DFT results

We ran r2SCAN+rVV10 on hexagonal MnBi(10-10)/cubic Cs2PbCl6(110) (remark: this method failed a lab check: work of separation) and found that its ideal work of separation (W_sep) is 0.939 J m-2. We ran r2SCAN+rVV10 on hexagonal TaSi2(0001)/cubic FeNi3(111) and found that its ideal work of separation (W_sep) is 4.74 J m-2, its smallest cross-interface atomic separation is 2.28 Å and its Φ(TaSi2) − Φ(FeNi3) is -0.803 eV. We ran r2SCAN+rVV10 on antifluorite Ir2P(111)/cubic LaSb(100) and found that its ideal work of separation (W_sep) is 2.24 J m-2, its smallest cross-interface atomic separation is 2.73 Å and its Φ(Ir2P) − Φ(LaSb) is 1.08 eV. When Pmn21 Cu2ZnSiS4(010) on Fm-3m LiI(110), fit 2 is calculated with r2SCAN+rVV10, the ideal work of separation (W_sep) is 0.520 J m-2, the smallest cross-interface atomic separation is 2.48 Å and the interface dipole potential step ΔV is 0.389 eV. When fcc Au(100)/monoclinic Ag2SiS3(001) is calculated with r2SCAN+rVV10 (remark: this method failed a lab check: work of separation), the ideal work of separation (W_sep) is 1.03 J m-2. When an Ir(001) coating on ilmenite-type ZnTiO3(10−14) is calculated with r2SCAN+rVV10 (remark: this method failed a lab check: a work of adhesion's change between two substrates), the separation work is 1.53 J m-2, the interfacial work of adhesion (bounded above by 2γ of the metal) is 1.53 J m-2 and the wetting angle is 125 °. We ran r2SCAN+rVV10 on orthorhombic perovskite NaMgF3(010)/defect chalcopyrite ZnAl2Se4(100) and found that its ideal work of separation (W_sep) is 0.177 J m-2, its smallest cross-interface atomic separation is 2.93 Å and its interface dipole potential step ΔV is 0.157 eV. We ran r2SCAN+rVV10 on Pnma Sb2S3(100) on Fm-3m PrN(100) and found that its ideal work of separation (W_sep) is 0.549 J m-2, its smallest cross-interface atomic separation is 3.13 Å and its interface dipole potential step ΔV is 0.758 eV. We ran r2SCAN+rVV10 on orthorhombic BaTiO3(100)/cubic PbS(100) and found that its ideal work of separation (W_sep) is 1.39 J m-2, its smallest cross-interface atomic separation is 2.53 Å and its interface dipole potential step ΔV is 0.367 eV. When Ta(110) on MgF2(100) (rutile structure) is calculated with r2SCAN+rVV10 (remark: this method failed a lab check: a work of adhesion's change between two substrates), the separation work is 0.720 J m-2, the interfacial work of adhesion (bounded above by 2γ of the metal) is 0.716 J m-2 and the wetting angle is 139 °. We ran r2SCAN+rVV10 on tetragonal Ni3P(100)/cubic LuS(100) and found that its ideal work of separation (W_sep) is 2.82 J m-2, its smallest cross-interface atomic separation is 2.22 Å and its Φ(Ni3P) − Φ(LuS) is 2.38 eV. When fcc Pd(100)/cubic Fe4N(100) is calculated with r2SCAN+rVV10, the ideal work of separation (W_sep) is 5.70 J m-2, the smallest cross-interface atomic separation is 2.60 Å and the Φ(Pd) − Φ(Fe4N) is 1.06 eV. When monoclinic AlGa3N4(010) [wurtzite (11-20)]/orthorhombic Ca2SnO4(010) is calculated with r2SCAN+rVV10, the ideal work of separation (W_sep) is 1.80 J m-2, the smallest cross-interface atomic separation is 1.50 Å and the interface dipole potential step ΔV is 0.0339 eV. We ran r2SCAN+rVV10 on cubic InP(110)/tetragonal BaSrTi2O6(110) [perovskite (100)] and found that its ideal work of separation (W_sep) is 0.746 J m-2, its smallest cross-interface atomic separation is 2.23 Å and its interface dipole potential step ΔV is 0.179 eV. When hexagonal C(0001)/cubic TiN(100) is calculated with r2SCAN+rVV10, the ideal work of separation (W_sep) is 0.592 J m-2, the smallest cross-interface atomic separation is 3.34 Å and the Φ(C) − Φ(TiN) is 1.56 eV. We ran r2SCAN+rVV10 on C15 MgCu2(100)/MAX-phase Ti2AlN(0001) and found that its ideal work of separation (W_sep) is 3.61 J m-2, its smallest cross-interface atomic separation is 2.42 Å and its Φ(MgCu2) − Φ(Ti2AlN) is -0.523 eV. We ran r2SCAN+rVV10 on P-3m1 ZrS2(0001) on P21/c La2SiO5(10-1) and found that its ideal work of separation (W_sep) is 0.341 J m-2, its smallest cross-interface atomic separation is 2.85 Å and its interface dipole potential step ΔV is 0.105 eV. We ran r2SCAN+rVV10 on hexagonal Ru(10-11)/rhombohedral ZnSnF6(01-12) (remark: this method failed a lab check: work of separation) and found that its ideal work of separation (W_sep) is 0.518 J m-2. We ran r2SCAN+rVV10 on fcc Pt(100)/rock-salt HoAs(100) and found that its ideal work of separation (W_sep) is 3.13 J m-2, its smallest cross-interface atomic separation is 2.43 Å and its Φ(Pt) − Φ(HoAs) is 1.83 eV. We ran r2SCAN+rVV10 on P63/mmc C(0001) on F-43m BeSe(100), fit 3 (remark: this method failed a lab check: work of separation) and found that its ideal work of separation (W_sep) is 0.298 J m-2. We ran r2SCAN+rVV10 on fcc Ag(100)/cubic TaN(100) and found that its ideal work of separation (W_sep) is 1.56 J m-2, its smallest cross-interface atomic separation is 2.41 Å and its Φ(Ag) − Φ(TaN) is 1.16 eV. We ran r2SCAN+rVV10 on R3m InSe(0001) on I41/a SrWO4(112) and found that its ideal work of separation (W_sep) is 0.311 J m-2, its smallest cross-interface atomic separation is 2.89 Å and its interface dipole potential step ΔV is -0.141 eV. When tetragonal Si3Ge(110) [diamond structure (100)]/orthorhombic BaTiO3(100), coincidence cell 2 is calculated with r2SCAN+rVV10, the ideal work of separation (W_sep) is 1.76 J m-2, the smallest cross-interface atomic separation is 1.65 Å and the interface dipole potential step ΔV is 0.383 eV. When hexagonal Ta2GaC(0001)/fcc Cu(111) is calculated with r2SCAN+rVV10, the ideal work of separation (W_sep) is 4.58 J m-2, the smallest cross-interface atomic separation is 2.49 Å and the Φ(Ta2GaC) − Φ(Cu) is 0.236 eV.